DFT results

DFT-PBEsol run on Tl6MoO12 (R-3) finished: elastic modulus C13 = 105.9 GPa, elastic modulus C33 = 188.1 GPa, elastic modulus C44 = 44.35 GPa, Poisson's ratio (Hill) = 0.371, polycrystalline longitudinal elastic wave velocity v_l = 4.311 km s⁻¹, polycrystalline shear wave velocity = 1.950 km s⁻¹
DFT-PBEsol run on YTeH (P63/mmc) finished: elastic modulus C13 = 38.88 GPa, elastic modulus C33 = 153.3 GPa, elastic modulus C44 = 66.44 GPa, Poisson's ratio (Hill) = 0.188, polycrystalline longitudinal elastic wave velocity v_l = 4.916 km s⁻¹, polycrystalline shear wave velocity = 3.049 km s⁻¹
DFT-PBEsol run on ZrAuAl2 (P4/mmm) finished: elastic modulus C13 = 86.82 GPa, elastic modulus C33 = 194.3 GPa, elastic modulus C44 = 77.63 GPa, Poisson's ratio (Hill) = 0.275, polycrystalline longitudinal elastic wave velocity v_l = 5.157 km s⁻¹, polycrystalline shear wave velocity = 2.874 km s⁻¹
DFT-HSE06 run on Sr2PdAg (R3m) finished: elastic modulus C13 = 8.78 GPa, elastic modulus C33 = 24.33 GPa, elastic modulus C44 = 6.05 GPa, Poisson's ratio (Hill) = 0.339, polycrystalline longitudinal elastic wave velocity v_l = 2.729 km s⁻¹, polycrystalline shear wave velocity = 1.346 km s⁻¹
DFT-PBEsol run on InMnVCl6 (P312) finished: elastic modulus C13 = 12.94 GPa, elastic modulus C33 = 15.85 GPa, elastic modulus C44 = 9.46 GPa, Poisson's ratio (Hill) = 0.290, polycrystalline longitudinal elastic wave velocity v_l = 3.154 km s⁻¹, polycrystalline shear wave velocity = 1.716 km s⁻¹
DFT-PBEsol run on Sc2YAlN4 (P3m1) finished: elastic modulus C13 = 113.0 GPa, elastic modulus C33 = 150.9 GPa, elastic modulus C44 = 99.22 GPa, Poisson's ratio (Hill) = 0.337, polycrystalline longitudinal elastic wave velocity v_l = 7.301 km s⁻¹, polycrystalline shear wave velocity = 3.620 km s⁻¹
DFT-PBEsol run on Ca2TeF2 (I4/mmm) finished: elastic modulus C13 = 34.29 GPa, elastic modulus C33 = 98.68 GPa, elastic modulus C44 = 24.23 GPa, Poisson's ratio (Hill) = 0.277, polycrystalline longitudinal elastic wave velocity v_l = 4.851 km s⁻¹, polycrystalline shear wave velocity = 2.694 km s⁻¹
DFT-PBEsol run on TaSnSe2 (P-6m2) finished: elastic modulus C13 = 24.51 GPa, elastic modulus C33 = 177.8 GPa, elastic modulus C44 = 5.72 GPa, ħω_p (directional average) = 4.008 eV, intraband plasma energy for polarisation parallel to the basal plane = 4.657 eV, ħω_p,c = 2.192 eV
DFT-PBEsol run on Mg6ZnO7 (I4/mmm) finished: elastic modulus C13 = 101.2 GPa, elastic modulus C33 = 293.4 GPa, elastic modulus C44 = 134.3 GPa, Poisson's ratio (Hill) = 0.212, polycrystalline longitudinal elastic wave velocity v_l = 8.873 km s⁻¹, polycrystalline shear wave velocity = 5.364 km s⁻¹
DFT-PBEsol run on ZrGeC2 (P3m1) finished: elastic modulus C13 = 111.2 GPa, elastic modulus C33 = 214.7 GPa, elastic modulus C44 = 36.33 GPa, Poisson's ratio (Hill) = 0.338, polycrystalline longitudinal elastic wave velocity v_l = 6.323 km s⁻¹, polycrystalline shear wave velocity = 3.131 km s⁻¹
DFT-PBEsol run on Ba2AgP (R-3m) finished: elastic modulus C13 = 17.86 GPa, elastic modulus C33 = 31.07 GPa, elastic modulus C44 = 16.30 GPa, Poisson's ratio (Hill) = 0.280, polycrystalline longitudinal elastic wave velocity v_l = 2.948 km s⁻¹, polycrystalline shear wave velocity = 1.629 km s⁻¹
DFT-PBEsol run on TaNbWMo (P4mm) finished: elastic modulus C13 = 170.5 GPa, elastic modulus C33 = 401.3 GPa, elastic modulus C44 = 69.11 GPa, ħω_p (directional average) = 7.931 eV, intraband plasma energy for polarisation parallel to the basal plane = 7.977 eV, ħω_p,c = 7.837 eV